DFT results

When Hf2MoPd in Fm-3m is calculated with r2SCAN, the magnetic moment is 0.0 μB/atom.
We ran r2SCAN on Os3PtAl4 (111) in Pmmm and found that its work function is 5.0 eV.
When Al17O21N3 in P1 is calculated with HSE06, the volume is 9 Å³/atom.
When indium niobate in P2/c is calculated with r2SCAN+rVV10, the calculated band gap is 3.8 eV.
We ran r2SCANh on Ag4NiIr3(SO4)8 in P-1 and found that its formation energy is -1.2 eV/atom.
When FePt4 in I4/m is calculated with r2SCAN, the largest atomic moment is 3.46 μB, the magnetisation is 0.75 T, the size of the spin polarisation at Fermi level is 58 % and the lead of parallel spins over the best other order is 73 meV per magnetic atom.
When LaNi3In2 in P-62m is calculated with r2SCAN (remark: the magnetic order is undecided), the largest atomic moment is 0.23 μB, the magnetisation is 0.05 T, the size of the spin polarisation at Fermi level is 4 % and the lead of parallel spins over the best other order is 3 meV per magnetic atom.
We ran r2SCAN on Ir7WN16 (001) in P1 and found that its surface energy is 1.8 J/m2.
We ran r2SCAN on Mg14AlSn in P-6m2 and found that its magnetic moment is 0.0 μB/atom.
We ran r2SCAN on Y2PdZn in Amm2 and found that its magnetic moment is 0.0 μB/atom.
We ran r2SCAN+rVV10 on Mg2CdZnS4 in I-42m and found that its formation energy is -1.3 eV/atom.
When In4Se3S2 in C2/m is calculated with r2SCAN+rVV10, the density is 4.93 g/cm³, the energy above competing phases is 87 meV/atom and the cohesive energy is 3.38 eV/atom.
When La8SnBi5 in I-4 is calculated with r2SCAN, the elongation of the equilibrium shape is 1, the flatness of the equilibrium shape is 1, the mean surface energy of the equilibrium shape is 0.78 J/m², the formation energy of a 5 nm particle is -0.886 eV per atom and the sphericity of the equilibrium shape is 0.98.
We ran the study of adsorption in HSE06+D4 (starting from r2SCAN's structures) on Ba3GaO5 (101) in I4/mcm and found that its adsorption energy of H by HSE06+D4 is -2.959 eV.
When Fe4BeSi2B in I4/mcm is calculated with r2SCAN, the shear modulus is 92 GPa and the Young's modulus is 236 GPa.
We ran r2SCAN+U on CaBiVO5 in Pbca and found that its formation energy is -2.5 eV/atom.